Simulation summary

According to PBEsol+D3(BJ)+SOC, In₂Al₂PSb₃ (Pmm2, No. 25) has a Γ-point frequency of the computational cell's topmost phonon branch of 401.8 cm-1.